Calculated properties

With G0W0@ωB97X-D3(BJ)//ωB97X-D3(BJ), we obtain for gaseous SiH3(iPr-amd) (name: (N,N'-diisopropylacetamidinato)silane) (remark: not checked against measurements) an EB of occupied level 21 (numbered from the HOMO, degenerate levels grouped) of 20.2 eV, an EB of occupied level 22 (numbered from the HOMO, degenerate levels grouped) of 22.3 eV, an EB of occupied level 23 (numbered from the HOMO, degenerate levels grouped) of 23.7 eV, an EB of occupied level 24 (numbered from the HOMO, degenerate levels grouped) of 25.0 eV, an EB of occupied level 25 (numbered from the HOMO, degenerate levels grouped) of 27.0 eV and an EB of occupied level 26 (numbered from the HOMO, degenerate levels grouped) of 29.1 eV.